Relaxed structures from a DFT study of Y at the Σ13 (320)[001] symmetric tilt grain boundary in fcc Cu

They can include metastable forms and reference structures, such as a clean host or a free molecule. Learned potentials proposed many of the starting structures, and made any amorphous part.

A slab (Cu150Y), relaxed in r2SCAN with the first 24 atoms held:
151
Lattice="5.3635 6.4461 0 -5.3635 6.4461 0 0 0 37.28" pbc="T T F"
Cu 0.001 3.443 16.398
Cu -1.787 9.889 16.398
Cu 1.788 9.889 16.398
Cu 0.001 1.024 16.873
Cu -1.787 7.47 16.873
Cu 1.788 7.47 16.873
Cu -1.787 4.942 17.011
Cu 1.788 4.942 17.011
Cu 0.001 11.388 17.011
Cu -1.787 2.52 18.138
Cu 1.788 2.519 18.138
Cu -3.575 6.287 18.144
Cu 0.001 6.287 18.144
Cu 3.576 6.287 18.144
Cu 0.001 8.966 18.138
Cu -1.787 4.937 19.281
Cu 1.788 4.937 19.281
Cu 0.001 11.383 19.281
Cu 0.001 1.023 19.424
Cu -1.787 7.469 19.424
Cu 1.788 7.469 19.424
Cu 0.001 3.444 19.907
Cu -1.787 9.89 19.907
Cu 1.788 9.89 19.907
Y 3.576 4.311 5.528
Cu 0.048 1.462 6.459
Cu 1.743 7.908 6.459
Cu -1.787 8.023 6.48
Cu -1.786 5.5 6.928
Cu 1.626 5.504 6.958
Cu 0.164 11.95 6.958
Cu -1.787 2.951 7.325
Cu 1.748 3.03 7.295
Cu 0.043 9.477 7.294
Cu 3.577 6.893 7.706
Cu -3.519 7.002 7.858
Cu -0.054 7.002 7.858
Cu -3.514 4.45 8.308
Cu -0.059 4.449 8.308
Cu 3.577 4.491 8.316
Cu -0.016 1.988 8.839
Cu 1.807 8.434 8.839
Cu -1.786 8.502 8.889
Cu -1.786 5.98 9.359
Cu 1.774 5.971 9.364
Cu 0.016 12.417 9.364
Cu -1.787 3.465 9.83
Cu 1.765 3.493 9.806
Cu 0.024 9.939 9.806
Cu 3.576 7.43 10.32
Cu -3.576 7.464 10.348
Cu 0.002 7.464 10.348
Cu -3.564 4.97 10.805
Cu -0.01 4.97 10.805
Cu 3.576 4.959 10.806
Cu -0.005 2.482 11.323
Cu -1.787 8.941 11.342
Cu 1.794 8.928 11.323
Cu 0 0.013 11.833
Cu -1.787 6.471 11.832
Cu 1.79 6.458 11.833
Cu -1.787 3.966 12.286
Cu 1.783 3.963 12.275
Cu 0.007 10.409 12.275
Cu -3.578 7.954 12.849
Cu 0.005 7.954 12.85
Cu 3.577 7.951 12.837
Cu -3.573 5.463 13.264
Cu -0.001 5.463 13.264
Cu 3.577 5.46 13.266
Cu -0.002 2.974 13.831
Cu -1.787 9.421 13.839
Cu 1.792 9.42 13.831
Cu -0.002 0.53 14.324
Cu -1.788 6.977 14.324
Cu 1.791 6.976 14.324
Cu -1.788 4.442 14.706
Cu 1.787 4.442 14.7
Cu 0.003 10.888 14.7
Cu -3.577 8.465 15.408
Cu 0.001 8.465 15.408
Cu 3.576 8.465 15.407
Cu -3.576 5.969 15.693
Cu 0.001 5.969 15.693
Cu 3.576 5.968 15.695
Cu -3.575 5.969 20.596
Cu 0 5.968 20.596
Cu 3.576 5.969 20.595
Cu -3.575 8.464 20.884
Cu 0.001 8.464 20.885
Cu 3.576 8.464 20.884
Cu -1.787 4.443 21.593
Cu 1.789 4.444 21.594
Cu 0.001 10.89 21.594
Cu 0.001 0.528 21.972
Cu -1.787 6.975 21.971
Cu 1.789 6.975 21.972
Cu 0.002 2.974 22.459
Cu -1.786 9.42 22.459
Cu 1.789 9.42 22.459
Cu -3.574 5.464 23.027
Cu 0.001 5.464 23.027
Cu 3.577 5.465 23.027
Cu -3.574 7.954 23.444
Cu 0.002 7.954 23.445
Cu 3.577 7.954 23.444
Cu -1.786 3.966 24.016
Cu 1.79 3.967 24.017
Cu 0.002 10.413 24.017
Cu 0.002 0.017 24.469
Cu -1.786 6.463 24.469
Cu 1.79 6.462 24.469
Cu 0.002 2.489 24.959
Cu -1.786 8.935 24.959
Cu 1.789 8.935 24.959
Cu -3.574 4.968 25.486
Cu 0.001 4.968 25.487
Cu 3.577 4.968 25.487
Cu -3.574 7.456 25.946
Cu 0.002 7.456 25.946
Cu 3.577 7.456 25.946
Cu -1.786 3.48 26.483
Cu 1.79 3.48 26.483
Cu 0.002 9.926 26.483
Cu -1.786 5.965 26.953
Cu 1.79 5.965 26.953
Cu 0.002 12.411 26.953
Cu 0.002 2.007 27.442
Cu -1.786 8.453 27.442
Cu 1.79 8.453 27.442
Cu -3.573 4.477 27.95
Cu 0.002 4.477 27.95
Cu 3.578 4.478 27.95
Cu -3.573 6.975 28.416
Cu 0.003 6.975 28.416
Cu 3.578 6.975 28.416
Cu -1.785 2.978 28.999
Cu 1.791 2.978 29
Cu 0.003 9.424 29
Cu -1.785 5.464 29.464
Cu 1.791 5.464 29.463
Cu 0.003 11.91 29.463
Cu 0.003 1.512 29.916
Cu -1.785 7.958 29.916
Cu 1.79 7.958 29.916
Cu 0.003 3.994 30.353
Cu -1.785 10.439 30.353
Cu 1.791 10.44 30.353
Cu -3.573 6.473 30.772
Cu 0.003 6.473 30.772
Cu 3.579 6.473 30.772
